DFT results

formula & case & theory & remark & classical barrier to electron trapping by the defect in charge state +3, from configuration-coordinate curves [eV] & ΔE$_{b}$ for e⁻ capture (Marcus), initial charge state +3 [eV] & hole capture barrier E$_{b}$ (classical, CCD, initial charge state q = +2) [eV] & hole capture barrier from Marcus theory (initial charge state +2) [eV] \\
\hline
alpha-GaN & $\mathrm{P_{N}}$–$\mathrm{V_{N}}$, μ$_{tot}$(q = +3) = 0 μB, μ$_{tot}$(q = +2) = 1 μB & DFT-r2SCAN & one charge is never the lowest (negative U); one charge would lose its carrier to a band; such barriers missed their lab check, and real ones can be far lower & 0.82 & 0.90 & 0.25 & 0.25 \\